DFT results

At the DFT-r2SCAN level, a substitutional tin impurity at the germanium site (Sn_Ge) in CoGeMgO₄ (No. 74) (site fraction 1/4) (remark: doubtful: it includes the strain energy of another functional's geometry) shows a substitution energy of 0.3 eV.
According to DFT-PBEsol, Al substituting for Ge in GeSi2N4 (P21/m) (1 in 4) has a substitution energy of -1.0 eV.